{"compound": "amorphous Al2O3 with 7.2 OH per nm²", "system": "surface O atom (bonded to 2 Al, and to In of the adsorbate; 2.2 Å below the adsorbate-free surface's top heavy atom) beside the adsorbed product of the step O-H* + InMe3 → O-InMe2* + CH4, coverage 0.90 per nm²", "method": "r2SCAN+rVV10", "remark": "one small patch, and a learned potential made the glass; the surface is metastable, as it has a lower form; the product may have lower forms", "minimum O–Al bond length [Å]": 1.78, "largest bonded O–Al distance [Å]": 1.84, "surface–adsorbate O–In bond length [Å]": 2.23}